{"compound": "orthorhombic U3Ir4Ge4", "space_group": "Immm", "system": "temperature: 1200", "method": "PET-OMat, by classical dynamics", "mean linear thermal expansion from 300 K to 1200 K in dynamics under a universal potential [10⁻⁶/K]": 12.5}
{"compound": "hexagonal TiSiO4", "space_group": "P6_3mc", "method": "DFT-HSE06", "calculated least direct gap [eV]": 5.85}
{"compound": "orthorhombic RbSbSe", "space_group": "Pnma", "method": "optB86b-vdW", "density [g/cm³]": 4.37, "energy above competing phases [meV/atom]": 119}
{"compound": "Sc2FeIr5B2", "space_group": "P4/mbm", "method": "DFT-r2SCAN", "energy of formation [eV/atom]": -0.81}
{"compound": "orthorhombic CaC2", "space_group": "Cmc2_1", "method": "DFT-r2SCAN", "density [g/cm³]": 2.19, "cohesive energy [eV/atom]": 5.89, "expt.": "CaC2 (C11 tetragonal, I4/mmm): density 2.22 g/cm³"}
{"compound": "rhombohedral Co9Ga8Ge2", "space_group": "R-3m", "system": "no spin", "method": "DFT-r2SCAN", "calculated band gap [eV]": 0.00}
{"compound": "Rb2CuSb", "space_group": "Cmcm", "method": "r²SCAN with spin-orbit coupling", "inversion energy by r2SCAN (negative if inverted) [eV]": 1.52}
{"compound": "monoclinic Ca5P8", "space_group": "C2/m", "method": "DFT-r2SCAN", "energy of formation [eV/atom]": -1.08}
{"compound": "tetragonal CrS", "space_group": "P4_2/mmc", "method": "DFT-PBE", "energy of formation [eV/atom]": -0.39, "expt.": "CrS (phase not stated): formation enthalpy -155.7 kJ/mol (298 K)"}
{"compound": "cubic RhSbAs", "space_group": "P2_13", "method": "DFT-PBE", "calculated band gap [eV]": 0.00, "expt.": "RhSbAs (P21/c): band gap 0.4 eV (ceramic, 300 to 500 K, thermal gap, approximate, resistivity vs temperature)"}
{"compound": "monoclinic Na3FeO4", "space_group": "P2/c", "method": "DFT-r2SCAN", "largest atomic moment [μB]": 2.31, "magnetisation [T]": 0.00, "lead of parallel spins over the best other order [meV per magnetic atom]": -35}
{"compound": "NaInTe2", "space_group": "I-42d", "method": "DFT-HSE06", "energy of formation [eV/atom]": -0.73}